Q: What does r2SCAN+U give for the zinc plutonium fluoride ZnPuF₅ (C2/c)?
A: The formation enthalpy is -3.44 eV/atom.

Q: What does r2SCAN give for Ti5WRu6 (Immm)?
A: The formation enthalpy is -0.65 eV/atom.

Task: estimate the r2SCAN+rVV10 result for Mn₂Se₂S (R-3m).
Answer: formation enthalpy -0.80 eV/atom

Task: estimate the r2SCAN+rVV10 result for the barium neptunium selenide BaNpSe₃ (Pnma).
Answer: formation enthalpy -1.97 eV/atom

Q: What does r2SCAN give for intermetallic Ba₆Mg₂₃In (Fm-3m)?
A: The formation enthalpy is -0.07 eV/atom.

Task: estimate the r2SCAN result for intermetallic Nb₂IrGa (Pmmm).
Answer: formation enthalpy -0.50 eV/atom

Task: estimate the r2SCAN+rVV10 result for the strontium mercury gallium chloride SrHgGa₂Cl₈ (R-3).
Answer: formation enthalpy -1.62 eV/atom

Task: estimate the r2SCAN result for intermetallic Mg₆PtGa₂ (P-62m).
Answer: formation enthalpy -0.36 eV/atom

Q: What does r2SCAN give for the vanadium chromium silicide VCr₂Si (P4₂/mmc)?
A: The formation enthalpy is -0.31 eV/atom.

Q: What does r2SCAN+rVV10 give for SrCa4Te5 (I4/mmm)?
A: The formation enthalpy is -1.94 eV/atom.

Q: What does r2SCAN give for Hf5Co4Pd (P4/mmm)?
A: The formation enthalpy is -0.44 eV/atom.

Q: What does r2SCAN+rVV10 give for Ti3Se2S4 (P3m1)?
A: The formation enthalpy is -1.45 eV/atom.

Q: What does r2SCAN+rVV10 give for the cesium gold antimonide Cs₂Au₃Sb₄ (Fmmm)?
A: The formation enthalpy is -0.33 eV/atom.

Task: estimate the r2SCAN result for YZr2Rh3 (P4/mmm).
Answer: formation enthalpy -0.84 eV/atom

Task: estimate the r2SCAN result for EuMgSi₂O₆ (C2/c).
Answer: formation enthalpy -3.14 eV/atom

Q: What does r2SCAN give for the calcium palladium indium boride Ca₂Pd₆InB (C2/m)?
A: The formation enthalpy is -0.60 eV/atom.